Computed values

With r²SCAN + Boltzmann transport with a constant mean free path, we obtain for calcium cadmium germanide (CaCdGe) (P-62m, No. 189) (cell and coordinates from the r²SCAN meta-GGA) (remark: this method missed its lab check; its Fermi surface is small, so slight doping could change this greatly; a component's sign depends on the scattering that is assumed; the bands' parts of the mean Hall coefficient nearly cancel, so unequal scattering could change even its sign) an ordinary weak-field Hall coefficient at 295 K (negative if electron-like) (field along a) of 6.27 ×10⁻¹⁰ m³/C, an ordinary weak-field Hall coefficient at 295 K (negative if electron-like) (field along c) of -195 ×10⁻¹⁰ m³/C and an ordinary weak-field Hall coefficient at 295 K (negative if electron-like) (averaged over directions) of -60.9 ×10⁻¹⁰ m³/C. With HSE06 + Boltzmann transport with a constant mean free path, we obtain for stage-1 LiC<sub>6</sub> (cell and coordinates from the r²SCAN meta-GGA) (remark: the same calculation in r2SCAN missed its lab check; so anisotropic that a polycrystal's value can lie far from the mean) an ordinary weak-field Hall coefficient at 295 K (negative if electron-like) (field along a) of -3.76 ×10⁻¹⁰ m³/C, an ordinary weak-field Hall coefficient at 295 K (negative if electron-like) (field along c) of -0.073 ×10⁻¹⁰ m³/C and an ordinary weak-field Hall coefficient at 295 K (negative if electron-like) (averaged over directions) of -2.53 ×10⁻¹⁰ m³/C. With HSE06 + Boltzmann transport with a constant relaxation time, we obtain for ZrTe3 (P21/m) (r2SCAN structure, axes b < a < c) (remark: the same calculation in r2SCAN missed its lab check on Hall coefficients for a constant mean free path; without dispersion, so weakly bound layers or chains may lie too far apart; a component's sign depends on the scattering that is assumed; so anisotropic that a polycrystal's value can lie far from the mean; numerically unsure, as it hardly conducts in one direction) an ordinary weak-field Hall coefficient at 295 K (negative if electron-like) (averaged over directions) of -16.8 ×10⁻¹⁰ m³/C. With r²SCAN with spin–orbit coupling + Boltzmann transport with a constant mean free path, we obtain for intermetallic YMgAg (P-62m, No. 189) (cell and coordinates from the r²SCAN meta-GGA) (remark: the same calculation in r2SCAN missed its lab check; so anisotropic that a polycrystal's value can lie far from the mean) an ordinary weak-field Hall coefficient at 295 K (negative if electron-like) (field along a) of 1.59 ×10⁻¹⁰ m³/C, an ordinary weak-field Hall coefficient at 295 K (negative if electron-like) (field along c) of 5.30 ×10⁻¹⁰ m³/C and an ordinary weak-field Hall coefficient at 295 K (negative if electron-like) (averaged over directions) of 2.83 ×10⁻¹⁰ m³/C. With r²SCAN with spin–orbit coupling + Boltzmann transport with a constant relaxation time, we obtain for monoclinic CoGe (C2/m) (r2SCAN structure, axes b < c < a) (remark: the same calculation in r2SCAN missed its lab check on Hall coefficients for a constant mean free path; so anisotropic that a polycrystal's value can lie far from the mean) an ordinary weak-field Hall coefficient at 295 K (negative if electron-like) (averaged over directions) of 0.410 ×10⁻¹⁰ m³/C. Calculations on calcium copper phosphide (Ca<sub>2</sub>Cu<sub>6</sub>P<sub>5</sub>) (I4/mmm, No. 139) (cell and coordinates from the r²SCAN meta-GGA) with r²SCAN + Boltzmann transport with a constant mean free path (remark: this method missed its lab check) yield an ordinary weak-field Hall coefficient at 295 K (negative if electron-like) (field along a) of 12.6 ×10⁻¹⁰ m³/C, an ordinary weak-field Hall coefficient at 295 K (negative if electron-like) (field along c) of 0.120 ×10⁻¹⁰ m³/C and an ordinary weak-field Hall coefficient at 295 K (negative if electron-like) (averaged over directions) of 8.42 ×10⁻¹⁰ m³/C. With LAK + Boltzmann transport with a constant relaxation time, we obtain for intermetallic Pt<sub>2</sub>ZrIn (Fm-3m, No. 225) (cell and coordinates from the r²SCAN meta-GGA) (remark: the same calculation in r2SCAN missed its lab check on Hall coefficients for a constant mean free path; the lattice has imaginary phonons at 295 K in one or more functionals) an ordinary weak-field Hall coefficient at 295 K (negative if electron-like) of 0.175 ×10⁻¹⁰ m³/C. Calculations on AuSb2 (Pa-3) (r2SCAN structure) with PBEsol + Boltzmann transport with a constant relaxation time (remark: the same calculation in r2SCAN missed its lab check on Hall coefficients for a constant mean free path) yield an ordinary weak-field Hall coefficient at 295 K (negative if electron-like) of -2.72 ×10⁻¹⁰ m³/C. Calculations on B2 MgPd (cell and coordinates from the r²SCAN meta-GGA) with PBEsol + Boltzmann transport with a constant relaxation time (remark: the same calculation in r2SCAN missed its lab check on Hall coefficients for a constant mean free path; the lattice has imaginary phonons at 295 K in one or more functionals) yield an ordinary weak-field Hall coefficient at 295 K (negative if electron-like) of -0.157 ×10⁻¹⁰ m³/C. With r²SCAN with spin–orbit coupling + Boltzmann transport with a constant mean free path, we obtain for Nb3Se4 (P63/m) (r2SCAN structure) (remark: the same calculation in r2SCAN missed its lab check; the mean Hall coefficient's sign depends on the scattering that is assumed; so anisotropic that a polycrystal's value can lie far from the mean) an ordinary weak-field Hall coefficient at 295 K (negative if electron-like) (field along a) of -0.624 ×10⁻¹⁰ m³/C, an ordinary weak-field Hall coefficient at 295 K (negative if electron-like) (field along c) of -64.2 ×10⁻¹⁰ m³/C and an ordinary weak-field Hall coefficient at 295 K (negative if electron-like) (averaged over directions) of -21.8 ×10⁻¹⁰ m³/C. Calculations on lutetium nickel germanide (Lu<sub>3</sub>Ni<sub>2</sub>Ge<sub>3</sub>) (Cmcm, No. 63) (crystal structure from r²SCAN, cell edges a, b, c in order of increasing length) with r²SCAN with spin–orbit coupling + Boltzmann transport with a constant mean free path (remark: the same calculation in r2SCAN missed its lab check; so anisotropic that a polycrystal's value can lie far from the mean) yield an ordinary weak-field Hall coefficient at 295 K (negative if electron-like) (field along a) of -3.16 ×10⁻¹⁰ m³/C, an ordinary weak-field Hall coefficient at 295 K (negative if electron-like) (field along b) of 8.83 ×10⁻¹⁰ m³/C, an ordinary weak-field Hall coefficient at 295 K (negative if electron-like) (field along c) of 9.63 ×10⁻¹⁰ m³/C and an ordinary weak-field Hall coefficient at 295 K (negative if electron-like) (averaged over directions) of 5.10 ×10⁻¹⁰ m³/C. Calculations on titanium oxide (Ti<sub>6</sub>O) (P-31c, No. 163) (cell and coordinates from the r²SCAN meta-GGA) with LAK + Boltzmann transport with a constant relaxation time (remark: the same calculation in r2SCAN missed its lab check on Hall coefficients for a constant mean free path) yield an ordinary weak-field Hall coefficient at 295 K (negative if electron-like) (field along a) of 3.54 ×10⁻¹⁰ m³/C, an ordinary weak-field Hall coefficient at 295 K (negative if electron-like) (field along c) of -4.93 ×10⁻¹⁰ m³/C and an ordinary weak-field Hall coefficient at 295 K (negative if electron-like) (averaged over directions) of 0.719 ×10⁻¹⁰ m³/C.